First-principles data

Crystal & Case & Theory & Remark & Result \\
\hline
cleavage of the Si-O bond in the hydrogen silsesquioxane model cluster SiH(OH)$_{2}$-OSiH$_{3}$ by aqueous H$_{3}$PO$_{4}$ & 3 additional explicit water molecules, 1 M etchant, associative mechanism & ωB97M-V/SMD//B3LYP-D4 & this method missed its lab check & Δ‡G at 25 °C (greatest increase from the reactants or any preceding local minimum) 71.2 kJ/mol; log10 of the per-bond transition state theory rate in s⁻¹ at 25 °C in 1 M etchant 0.3; log_10 of the second-order transition-state theory rate constant per bond in M⁻¹ s⁻¹ (25 °C, dilute limit) 0.3 \\
amorphous In-Zn mixed oxide with a molar In-to-Zn ratio of 1:1 & O atom (bonded to 2 In and 2 Zn at 2.03 to 2.22 Å), quenched, defect-free, sample ID 4 & r²SCAN with semicore states & such values missed their lab check; a learned potential made the glass & ¹⁷O C_Q 1.86 MHz \\
amorphous Ga-Zn oxide (Ga:Zn = 2:1) & O atom (neighbours Ga at 1.90 Å (which has 4 O), Ga at 1.92 Å (4 O), Zn at 2.02 Å (4 O), Zn at 2.23 Å (5 O); 2.69 Å from the defect) at an O vacancy holding one H (charge +1; as H on metal; the missing O was bonded to 2 Ga and 1 Zn; nearest metals Ga at 1.8 Å, Zn at 2.2 Å, Ga at 2.8 Å, Ga at 3.1 Å and Ga at 3.3 Å) & r2SCAN & not checked against measurements; a learned potential made the glass; without the cell's charged background, about 0.2 eV higher per unit of positive charge; with the core hole its sign may differ & initial-state O 1s core-level binding energy shift relative to the O average in the defect-free film 0.99 eV; initial-state O 1s core-level shift (CLS) from the same atom's binding energy in the pristine structure 0.57 eV \\
amorphous phase of In-Ga-Zn-O with 2:1:3 cation stoichiometry & Zn atom (bonded to 5 O; to 4 O without the defect; 2.91 Å from the defect) at interstitial H (charge -1; as a hydroxyl; nearest metals Zn at 2.5 Å, Zn at 2.6 Å, In at 2.7 Å, In at 2.9 Å and Zn at 2.9 Å) & r2SCAN & not checked against measurements; a learned potential made the glass; it may ionize in a larger cell; metals trap two of the electrons, and in HSE06 such forms are almost never as stable as charge +1; without the cell's charged background, about 0.2 eV higher per unit of positive charge; with the core hole its sign may differ & initial-state Zn 1s core-level binding energy shift relative to the Zn average in the defect-free film -0.17 eV; initial-state Zn 1s core-level shift (CLS) from the same atom's binding energy in the pristine structure -0.34 eV \\
Al-site Ta at the [1$\bar{1}$0] symmetric tilt Σ3 (112) grain boundary in CsCl-type RuAl & substitutional at the most open Al site, one solute per 0.87 nm² & r2SCAN & not checked against measurements; the host has moments that may be an artifact & ΔE$_{seg}$ from a substitutional site in bulk RuAl (negative = attractive) -0.13 eV \\
H$_{2}$S on the bare (101) surface of anatase TiO$_{2}$ & adsorbed as the whole molecule, 0.86 per square nanometre & r²SCAN+rVV10 & - & net charge of the adsorbed species by Bader partitioning 0.08 e; vacuum energy level shift on adsorption -0.22 eV \\
amorphous In-Zn mixed oxide with a molar In-to-Zn ratio of 1:3 & Zn atom (bonded to 4 O; to 5 O without the defect; 3.37 Å from the defect) at interstitial H (charge +1; as a hydroxyl; nearest metals Zn at 2.2 Å, Zn at 2.3 Å, In at 2.7 Å, In at 2.8 Å and Zn at 2.9 Å) & HSE06 on r²SCAN geometries & such values missed their lab check; a learned potential made the glass & C_Q(⁶⁷Zn) -29.4 MHz \\
a free-standing (-111) film of 5 cation layers cut from monoclinic (P21/c) ZrO2 & with 4 × (O replaced by 2 F) on each face per 44 Å² cell & r²SCAN+rVV10 & not checked against measurements & cation layer 1–2 spacing (surface layer = 1, avg. of both sides) 3.326 Å; cation layer 2–3 spacing (surface layer = 1, avg. of both sides) 3.162 Å \\
formation of Ir(CO)$_{2}$* and CH$_{3}$NC(CH$_{3}$)NCH$_{2}$* from Ir(CH$_{3}$NC(CH$_{3}$)NCH$_{2}$)(CO)$_{2}$* on IrAl(110) terminated by both Al and Ir atoms & - & r²SCAN+rVV10//rev-vdW-DF2 & the same calculation in rev-vdW-DF2 missed its lab check & activation barrier relative to the adsorbed reactant 0.56 eV \\
reaction Ti(N(CH3)2)4* → Ti(CH3NCH2)(N(CH3)2)3* + H* on Si-terminated C54-TiSi2(111) & - & harmonic transition-state theory on RPBE//rev-vdW-DF2 & the barrier may be too low, as DFT didn't follow the whole path; the reactant is unbound in this method, so this means little & decadic logarithm of the forward rate coefficient in s⁻¹ at 200 °C -1.0; decadic logarithm of the forward rate coefficient in s⁻¹ at 300 °C 1.3; decadic logarithm of the forward rate coefficient in s⁻¹ at 400 °C 3.0 \\
O vacancy near the Al$_{2}$O$_{3}$/4H-SiC(0001) interface & 1.8 Å inside the a-Al$_{2}$O$_{3}$ layer, measured from interface 2 with the C-face (000$\bar{1}$) of 4H-SiC, site bonded to 3 Al atoms & HSE06 & one site in one model & total spin magnetization in charge state -2 0.00 μB; nearest Al–Al spacing across the vacancy for q = -2 2.49 Å \\
low quartz (SiO$_{2}$) & magnesium-on-silicon substitution complexed with a boron-on-silicon substitution (MgSi–BSi), charge -1, C1 symmetry, atom: the defect's B, with 3 O as neighbours & r2SCAN & - & largest principal self-force constant with all other atoms frozen 54.0 eV/Å²; on-site force constant along the intermediate principal axis (all other atoms fixed) 51.2 eV/Å²; smallest eigenvalue of the on-site force-constant matrix with all other atoms held fixed 14.2 eV/Å² \\